First-principles data

compound; symmetry; case; theory; remark; result
Rb₂FCl; #28; uniaxially strained by -1.5% along [100]; PBE; -; conduction-band effective mass 0.49 m_e
Hf₃ZrO₈; #65; at 2.5 GPa; PBE0@PBE; -; calculated VBM–CBM gap 6.1 eV
HfZrNbSe6; P3m1; -; vdW-DF2; doubtful: it includes the strain energy of another functional's geometry; E_form -1.1 eV atom⁻¹
In₂PAs; #115; uniaxially strained by +2% along [001]; PBE; without LO-TO splitting; highest-frequency Γ mode without LO–TO splitting 280 cm^-1
PtSn3P2; P1; -2.4% biaxial strain in the (001) plane, other dimensions held; PBEsol; -; "mean distance to the closest neighbouring atom 2.455 Å; shortest bond length from Sn to its first coordination sphere 2.490 Å; maximum distance from Sn to its first-shell neighbors 2.777 Å"
NbSeI₂; -; two-dimensional crystal; r2SCAN; doubtful; hole conductivity effective mass (directional harmonic mean) 5.259 m_e
ZrSiO₄; #186; -; HSE06@PBE; -; calculated direct gap Eg,dir 6.463 eV
CuAuO₂; #166; -; PET-OMat-S (machine-learned potential); -; atomic volume 15 Å³ per atom